* Ba2 La1 O6 Sb1 [R-3, #148], -1.5% biaxial strain in (0001), no Poisson relaxation: LDA mean electron mass 0.62 m_e
* Ta2SnS4Se2 [P3m1], -1.2% biaxial strain in the (0001) plane: r²SCAN+D3(BJ) lattice constant a 3.402 Å, lattice constant c 19.24 Å, density 6.602 g/cm³, mean distance to the nearest neighbour 2.545 Å, shortest distance from Se to its first shell of neighbours 2.660 Å, longest distance from Se to its first shell of neighbours 2.665 Å
* RbCdSbCl6 [P312], +1.2% biaxial strain in the (0001) plane: r²SCAN energy relative to the unstrained cell 0.844 meV/atom, mean in-plane stress, positive in tension 0.356 GPa
* Mn1 Na2 O4 Rb1 [I-4, #82]: HSE net moment 0.2 μB/atom